{"formula": "Co8Al", "sg": "I4/mmm", "xc": "r2SCAN", "formation energy [eV per atom]": -0.10}
{"formula": "PdNiGe", "sg": "P4/nmm", "case": "Pb substituting for Pd, 1 in 8", "xc": "MS-B86bl", "remark": "doubtful: it includes the strain energy of another functional's geometry", "substitution energy [eV]": 3.57}